[DFT-PBE] Hf2ZrSe2S3Te, sheet: CBM depth below vacuum = 5.0 eV
[PW91] tetragonal NbN (niobium nitride) (I41md, no. 109), (110) surface, slab thickness = 7.2 Å: CBM depth below vacuum = 2.7 eV
[revPBE] (100) monoclinic Cd2ZnS3 surface (C2, no. 5), slab thickness = 12.0 Å: CBM depth below vacuum = 4.1 eV
[DFT-PBEsol] ordered In0.5Ga0.5N, (010) film, with a thickness of about 12 Å, orientation given in the ordered crystal's own axes: CBM depth below vacuum = 4.6 eV
[HSE06@PBE] orthorhombic RbAlO2 (rubidium aluminate) (Pna21, no. 33), (010) surface, slab thickness = 4.0 Å: CBM depth below vacuum = 1.7 eV
[DFT-PBEsol] (010) monoclinic Pb6S5Se surface (C2/m, no. 12), slab thickness = 12.6 Å: CBM depth below vacuum = 3.6 eV
[DFT-PBEsol] (11-20) rhombohedral ordered Hf0.5Ti0.5CoSb surface (R3m, no. 160), slab thickness = 8.4 Å: CBM depth below vacuum = 4.1 eV
[DFT-r2SCAN] Si2CGe (P3m1), (11-20) surface, 6.8 Å film: CBM depth below vacuum = 4.4 eV
[DFT-PBE] (110) Nowotny–Juza LiCdAs surface, slab thickness = 6.7 Å: CBM depth below vacuum = 3.8 eV
[PBE0@PBE] (110) tetragonal ordered Mg0.5Cd0.5Se surface (I-42d, no. 122), slab thickness = 8.5 Å: CBM depth below vacuum = 3.4 eV
[DFT-PBE] (11-20) trigonal ordered Cd0.5Mg0.5Te surface (P3m1, no. 156), slab thickness = 11.4 Å: CBM depth below vacuum = 3.7 eV
[DFT-PBE] YNbO4 (P2/c), (001) surface, 5.3 Å film: CBM depth below vacuum = 3.2 eV
[DFT-PBE] (110) zinc-blende boron phosphide surface, slab thickness = 11.3 Å: CBM depth below vacuum = 5.3 eV
[DFT-PBEsol] (11-20) rhombohedral ordered Mg0.5Hg0.5Se surface (R3m, no. 160), slab thickness = 8.6 Å: CBM depth below vacuum = 4.4 eV
[RPBE] (001) α-lead fluoride surface (Pnma, no. 62), slab thickness = 3.9 Å: CBM depth below vacuum = 2.3 eV
[HSE06@PBE] In2GaP3 (P3m1), (11-20) surface, 6.1 Å film: CBM depth below vacuum = 4.5 eV
[DFT-r2SCAN] PtS2 (platinum disulfide), neutral S on the Pt site in a sheet, 36-atom simulation cell, biaxially strained in-plane by +2%: CBM depth below vacuum = 4.8 eV
[DFT-PBEsol] FeAsS (P21/c), (010) surface, 14.0 Å film (remark: doubtful): CBM depth below vacuum = 4.7 eV
[PBE+D3(BJ)] rhombohedral PbSiAs2 (R3m, no. 160), sheet, number of layers: 1 (remark: doubtful): CBM depth below vacuum = 3.6 eV
[DFT-r2SCAN] (010) orthorhombic Hf3SiO8 surface (Cmmm, no. 65), slab thickness = 9.9 Å: CBM depth below vacuum = 4.8 eV
[DFT-PBE] (100) monoclinic ordered Ge0.8Si0.2 surface (C2/m, no. 12), H-capped slab of thickness 5.8 Å: CBM depth below vacuum = 3.4 eV
[RPBE] (11-20) trigonal TiSiC2 surface (P3m1, no. 156), slab thickness = 8.1 Å: CBM depth below vacuum = 3.2 eV
[DFT-PBEsol] zinc-blende CdS (F-43m), (110) surface, 8.3 Å film: CBM depth below vacuum = 4.4 eV [measured: CdS (P63mc): electron affinity 4.5 eV]
[DFT (LDA)] (11-20) trigonal Sn2GeSeTe2 surface (P3m1, no. 156), slab thickness = 4.3 Å: CBM depth below vacuum = 3.9 eV